First-principles data

AsTeI (space group Pc) was studied in r2SCAN+rVV10, where its m_h* along the heaviest direction equals 1.90 m_0, its hole density-of-states effective mass equals 0.80 m_0, its separation ΔE between the top valence band and the next lower band at the hole band edge equals 0.52 eV, its minimum energy spacing between the highest and second-highest valence bands near the band edge equals 0.34 eV and its larger of the average electron and hole effective masses equals 0.32 m_0.
PdTeBr2 (space group P-1) was studied in r2SCAN+rVV10, where its m_h* along the heaviest direction equals 4.00 m_0, its separation ΔE between the top valence band and the next lower band at the hole band edge equals 0.22 eV, its closest approach in energy of the next band to the lowest conduction band in the vicinity of the CBM equals 0.02 eV, its minimum energy spacing between the highest and second-highest valence bands near the band edge equals 0.08 eV and its mean conduction-band effective mass parallel to the layers equals 0.60 m_0.